Compound	Space group	System	Theory	Remark	Result
LuSeO3F	P21/m	(010) surface, 13.8 Å film	SevenNet-l3i5 (machine-learned potential)	doubtful: the cells may differ in a second way, such as a distortion that only some of them made, so their differences needn't come from the stated change	E_surf 0.41 J/m^2
VNi2Ge	-	slab model of the (010) surface, film thickness ~8 Å, plane indexed on the ordered lattice	LDA (VWN)	-	DOS near E_F (about ±0.2 eV) 0.810 states/eV per atom
monoclinic Sn3Ge5Si4	Pm	-	LDA	-	B_0 70 GPa
tetragonal GeTe2	I-42d	-	optB88-vdW	-	calculated gap between the highest occupied and lowest unoccupied levels 0.000 eV